monoclinic indium monoselenide in C2/m, No. 12 | PBE+D3(BJ) | lattice parameter along the a axis 11.88 Å | lattice parameter b 4.136 Å | length of lattice vector c 4.497 Å | calculated density 6.235 g cm⁻³ | mean nearest-neighbour (NN) spacing 2.686 Å | conventional unit-cell parameter β 110.8 deg [lab value: InSe (phase not stated): density 5.55 g/cm³]
orthorhombic Al7InSr2 in C222, No. 21, Ba_{Sr}, doped with 25% barium | r2SCAN meta-GGA | lattice parameter along the a axis 6.440 Å | lattice parameter b 11.24 Å | length of lattice vector c 6.438 Å | average distance from the impurity site to the 16 nearest atoms 3.564 Å | ΔV_atom/V_atom 1.251 %
MgO in Fm-3m | r2SCAN meta-GGA | E_form -3.04 eV per atom [lab value: formation enthalpy -601.7 kJ/mol (NaCl type, 298 K)]
CaBi2 in Cmcm | DFT (PBE) | DOS within ~0.2 eV of E_F 0.375 states/eV per atom
tetragonal NiSr2TeO6 in I4/m, No. 87, Ca_{Sr}, on 1 of 10 sublattice sites | r2SCAN meta-GGA (remark: not the ground state) | M_tot per cell 10 μ_B | maximum site-projected spin moment 1.667 μ_B
HgZnSSe in P3m1, (11-20) surface, 10.1 Å film | DFT (PBEsol) | mean nearest-neighbour (NN) spacing 2.400 Å | height difference between the highest and lowest nuclei in the film 9.046 Å | separation of the closest pair of atoms 2.247 Å
monoclinic In2AlSc3N6 in C2/m, No. 12, (100) face, 14.1 Å thick film | MACE-MPA-0 (machine-learned potential) | surface energy σ 1.66 J/m²
hexagonal InTe (indium monotelluride) in P63/mmc, No. 194, sheet, 2L | HSE06@PBE | EA 3.87 eV
Li2KAgF4 in I-4 | DFT-LDA (remark: doubtful: it relaxed to a cell whose proportions differ from the given one's by over 8%) | θ_D from elastic constants 289.1 K
Mg3ZnO4 in Amm2 | rigid-ion Morse (force field) | average volume per atom 12.5 A^3/atom
cubic EuTe (europium telluride) in Fm-3m, No. 225, (001) face, 6.4 Å thick film | DFT-LDA (remark: doubtful) | DOS within ~0.2 eV of E_F 0.512 states/eV per atom | spin polarisation near the Fermi level 90.65 %
trigonal GaAl5In6S6Se6 in P31m, No. 157 | PET-OMat-S+D3(BJ) (machine-learned potential) | bulk modulus B 32 GPa
Pd in Fm-3m, (001) surface, 13.6 Å film | DFT (PBEsol) | mean nearest-neighbour (NN) spacing 2.726 Å | height difference between the highest and lowest nuclei in the film 11.55 Å | separation of the closest pair of atoms 2.717 Å
hexagonal Rh3Fe3SiGe2 in P-6, No. 174 | r2SCAN meta-GGA | DOS within ~0.4 eV of E_F 0.569 states/eV per atom | spin polarisation near the Fermi level -64.47 % | maximum site-projected spin moment 2.966 μ_B
InN in F-43m, (110) surface, 10.7 Å film | PBE+D3(BJ) | EA 4.76 eV [lab value: InN (P63mc): electron affinity 5.7 eV]
monoclinic AgScBr4 in P2/m, No. 10, sheet, 2L | MACE-MPA-0+D3(BJ) (machine-learned potential) | cleavage energy E_cl 0.25 J/m²
InSb in P3m1, Ge substituting for In, 1 in 18 | DFT (PBEsol) | lattice parameter along the a axis 4.607 Å | length of lattice vector c 7.511 Å | average distance from the impurity site to the 4 nearest atoms 2.729 Å | ΔV_atom/V_atom -0.540 %
rhombohedral CaGeSi in R3m, No. 160, (11-20) face, 9.8 Å thick film | PBE+D3(BJ) | EA 3.13 eV
GeO2 (germanium dioxide), (001) film, t ≈ 7 Å, outermost Ge atoms replaced with Hf | DFT (PBE) | EA 2.43 eV
NiPdSi2, (010) film, thickness ≈ 11 Å, indices referred to the ordered cell | r2SCAN meta-GGA | DOS within ~0.2 eV of E_F 0.308 states/eV per atom
Mg2Ag in I4/mmm, (001) surface, 20.2 Å film | PBE+D2 (remark: doubtful: it includes the strain energy of another functional's geometry) | surface energy σ 1.06 J/m²
In, (111) film, about 10 Å thick, with Mg for the outermost In | DFT (PBE) | mean nearest-neighbour (NN) spacing 3.117 Å | thickness d from the bottommost to the topmost atom 7.639 Å | shortest interatomic distance between a substituted site and the remainder of the film 3.090 Å
hexagonal SnNbS2 in P63/mmc, No. 194, Ga_{Sn}, on 1 of 8 sublattice sites | DFT (PBE) | DOS within ~0.4 eV of E_F 0.360 states/eV per atom
orthorhombic Pt2GeSi in Pmn21, No. 31, Ga_{Ge}, doped with 12.5% gallium | r2SCAN meta-GGA | DOS within ~0.4 eV of E_F 0.237 states/eV per atom